Simulation summary

| Crystal | Space group | Case | Functional | Remark | Formation energy [eV] |
|---|---|---|---|---|---|
| RbLiZnSe₂ | I4̄m2 | neutral V_Zn defect, 25-atom supercell, referenced to the pure elements | mBEEF | doubtful: it includes the strain energy of another functional's geometry | 3.63 |
| Ti₂SnN | P6₃/mmc | neutral V_N defect, 32-atom supercell, referenced to the pure elements | DFT (PBEsol) | - | 4.28 |
| In₆GaP₄As₃ | P1 | neutral V_In defect (site 1 of 6), 28-atom supercell, referenced to the pure elements | DFT (PBEsol) | - | 3.06 |
| CrMo₃C₂N₂ | P3m1 | neutral V_C defect (next to 6 Mo), 32-atom supercell, referenced to the pure elements | PET-MAD-S 1.6 (machine-learned potential) | - | 0.90 |